Computed values

| formula | symmetry | method | remark | net magnetic moment [μB/atom] |
|---|---|---|---|---|
| CaAu2Zn3 | P6/mmm | DFT-r2SCAN | - | 0.00 |
| ZrW7 | Im-3m | DFT-r2SCAN | - | 0.00 |
| Ba5Bi2O2 | Cc | HSEsol | - | 0.00 |
| Ti2V(PO4)3 | R-3c | r²SCAN+U | the magnetic order is undecided | 0.11 |
| BaAu10Pb | Pmmm | DFT-r2SCAN | - | 0.00 |
| Ti3MoNi | Cmcm | DFT-r2SCAN | - | 0.00 |
| MnPt5 | Cmmm | DFT-r2SCAN | - | 0.86 |
| Cu | - | r²SCAN+rVV10 | - | 0.00 |
| Th3Pd2Al7 | R-3m | DFT-r2SCAN | - | 0.00 |
| Ca6ZrS8 | Fm-3m | DFT-r2SCAN | - | 0.00 |
| MgZr2 | R-3m | rev-vdW-DF2 | - | 0.00 |
| ordered CdSn0.5Si0.5As2 | I-4 | DFT-HSE06 | - | 0.00 |
| Na8SnO6 | P63cm | DFT-r2SCAN | - | 0.00 |
| ZnMoN2 | P63mc | DFT-r2SCAN | - | 0.00 |
| HgGa4P4Se | R3m | r²SCAN+rVV10 | - | 0.00 |
| Ho2Fe17C3 | R-3m | DFT-r2SCAN | 4f moments left out | 1.90 |
| Na2Cu2HfS4 | C2/m | DFT-HSE06 | - | 0.00 |
| Pt5Ag7 | P-3m1 | r²SCAN+D4 | - | 0.00 |
| cotunnite-type SrH2 | - | optB86b-vdW | - | 0.00 |
| CuBr2 | C2/m | r²SCAN+rVV10 | - | 0.00 |
| Bi3SiS6 | Cmc21 | r²SCAN+rVV10 | - | 0.00 |
| Li13Ag3 | Pm-3m | DFT-r2SCAN | - | 0.00 |
| Pr2MgGeO6 | P21/c | DFT-HSE06 | 4f moments left out | 0.00 |
| BaPd2Sn | Pnma | DFT-r2SCAN | - | 0.00 |
| BeCdSn2As4 | I-4 | DFT-r2SCAN | - | 0.00 |
| ordered Mg0.2Cd0.8Se | P3m1 | DFT-HSE06 | - | 0.00 |
| Sr2SiS4 | P21 | r²SCANh | - | 0.00 |
| Fe5Ni2 | I4/mmm | DFT-r2SCAN | the magnetic order is undecided | 2.16 |
| ScZr3N4 | Pm-3m | DFT-PBEsol | - | 0.00 |
| Tl3AsS3 | Cm | r²SCAN+rVV10 | - | 0.00 |
| Li6UPd12 | R-3 | DFT-r2SCAN | the magnetic order is undecided | 0.00 |
| MnFeGe | P-3m1 | DFT-r2SCAN | - | 0.56 |